First-principles data

Within r2SCAN meta-GGA, an H atom (neighbours Zn at 1.59 Å (which has 3 O), Zn at 1.73 Å (4 O), Ga at 2.13 Å (3 O); nearest O at 2.43 and 2.59 Å) at an O vacancy with one H 2.3 Å away (charge 0; as H on metal; the missing O was bonded to 1 Ga and 2 Zn; the metals nearest to the vacant site are Ga at 1.7 Å, Zn at 1.8 Å, Zn at 2.2 Å, Zn at 2.6 Å and Ga at 3.2 Å) in amorphous multicomponent oxide with In, Ga and Zn cations in a mole ratio of 1:3:6 (remark: not checked against measurements; a learned potential made the glass; this form is never the stable one in HSE06) is found to have a ¹H a_iso of 216 MHz, an A_min(¹H) (hyperfine principal value of smallest magnitude) of 212 MHz, a principal value of A(¹H) with the second-largest magnitude of 214 MHz and a ¹H A-tensor principal value (largest by absolute value) of 222 MHz.

Within LAK on r2SCAN geometries, a Zn atom (neighbours O at 1.94, 1.97, 1.97 and 1.99 Å; nearest metal Zn at 2.76 Å; 2.33 Å from the defect) at interstitial H (charge +1; as a hydroxyl; nearest metals Zn at 2.3 Å, Zn at 2.3 Å, Zn at 2.6 Å, Zn at 2.6 Å and Zn at 2.7 Å) in amorphous In-Zn oxide (In:Zn = 1:5) (remark: such values missed their lab check; a learned potential made the glass) is found to have a ⁶⁷Zn quadrupolar coupling constant C_Q of 13.6 MHz and a quadrupolar asymmetry parameter ηQ of 0.64.

An In atom (bonded to 5 O; 3.78 Å from the defect) at an O vacancy holding one H (charge +1; as H on metal; the missing O was bonded to 1 In, 1 Ga and 1 Zn; nearest metals Zn at 1.9 Å, In at 2.2 Å, In at 3.0 Å, Zn at 3.1 Å and Zn at 3.1 Å) in amorphous multicomponent oxide with In, Ga and Zn cations in a mole ratio of 2:1:3 was studied in HSE06 on r2SCAN geometries (remark: such values missed their lab check, which had only other elements; a learned potential made the glass; includes a lasting rearrangement of the glass), where its ¹¹⁵In nuclear quadrupole coupling constant (C_Q) equals 431 MHz.

Within PBEsol at r2SCAN's lattice, the H_i-F_O associate in rhombohedral perovskite LaAlO3 (charge 0, C1 symmetry, local vibrational mode: the 2nd highest of 3) is found to have a harmonic frequency calculated in the 80-atom host supercell with one k-point of 1322 cm^-1.

The band of the rock of CH3 bonded to Si (mixed with the antisymmetric Si-C stretch of CH3 bonded to Si; the 2nd highest in wavenumber of 3 such; 2 modes per cell) at the reacting site before the step O-SiMe3* + SiCl4 → O-SiCl3* + SiMe3Cl (earlier: SiMe3(NMe2) binds at O-H and loses NMe2 as HNMe2) on α-cristobalite SiO2(101) surface with 4.9 single silanol groups per nm² (cell covering 1.6 square nanometres) was studied in GGA-PBEsol (remark: not checked against measurements), where its IIR per cell (E ⊥ surface) equals 0.2 km/mol.

gaseous RuCpCl (name: chloro(cyclopentadienyl)ruthenium) was studied in G0W0@ωB97X-D3(BJ)//ωB97X-D3(BJ) (remark: not checked against measurements), where its IE of occupied level 13, numbered from the top with degenerate levels merged equals 23.6 eV and its IE of occupied level 14, numbered from the top with degenerate levels merged equals 27.9 eV.

the reaction Cu(dmap)2* + H* → Cu(dmap)* + Hdmap* on Al/Cu-terminated θ-CuAl2(101) (Hdmap: 1-dimethylamino-2-propanol, dmap: 1-dimethylamino-2-propoxide) was studied in rev-vdW-DF2 (remark: this method missed its lab check; a bond is so stretched that an adsorbate may be little more than its pieces; the barrier may be far too high, as the path may not begin at the reactant's lowest pose; only an estimate, as no saddle converged), where its ΔE‡ from the separately adsorbed reactants equals 0.75 eV.

Within HSE06 hybrid DFT, Mn_i in ordered In0.75Al0.25As in P-43m, no. 215 (atomically ordered alloy) (remark: this charge state isn't settled) is found to have a d_min(Mn–As), q = +2 of 2.58 angstrom.

first intermediate, acid hydrolysis (H3O⁺, aq.) of the Si-N bond of SiF3-NHSiH3, silicon nitride cluster (1 further explicit water, etchant at 1 mol/L, associative path; at this point: adduct) was studied in ωB97M-V/SMD//B3LYP-D4, where its Wiberg bond index of the Si–N bond to the leaving group equals 0.50, its net atomic charge of the silicon centre from intrinsic atomic orbitals equals 2.05 e, its q_IAO(leaving N) equals -0.94 e and its Wiberg bond order (WBO) of the new silicon–oxygen bond equals 0.50.

Within HSE06 hybrid DFT, interstitial O in amorphous In-Ga-Zn oxide (In:Ga:Zn = 1:1:4) (mean over sites) (remark: a learned potential made the glass; not checked against measurements; it may sooner change its charge at most sites; a lower hop is often missed) is found to have a lowest single-hop barrier (charge 0, the O-O bond passes to another pair of O) of 1.40 eV.

Within HSE06 ΔSCF on r2SCAN+rVV10 geometries, an O atom (in C5HF6O2; bonded to C, and to Mg of the surface; accepting an H bond from O; one of 2 alike) of reacted hexafluoroacetylacetone (enol) (split into C5HF6O2 (on Mg) and H (on O)) on clean (100)-oriented MgO surface (surface coverage 0.71 nm⁻²) (remark: not checked against measurements; other products may be lower; less sure, as electrons probably drifted into a level that the hole pulls down) is found to have an O 1s XPS binding-energy shift relative to O bonded to C in gaseous 1,1,1,5,5,5-hexafluoro-2,4-pentanedione of -2.54 eV.

octafluorocyclobutane adsorbed on fluorinated rutile TiO2(110), with 5.2 terminal F and 5.2 bridging F per nm² (undissociated, 0.87 molecules/nm²) was studied in rev-vdW-DF2//r2SCAN+rVV10 (remark: not checked against measurements; depends on the slab's thickness; the surface is metastable, as it has a lower form), where its adsorption energy (negative if bound) equals -0.27 eV.